| Compound | Symmetry | Case | Functional | Average DOS within approximately ±0.2 eV of the Fermi level [states/eV per atom] | Average band velocity magnitude at E_F [10⁵ m/s] |
|---|---|---|---|---|---|
| cubic Al₂Li | Fm-3m | with the lattice vectors of AuAl₂ | DFT (r2SCAN) | 0.353 | 11.63 |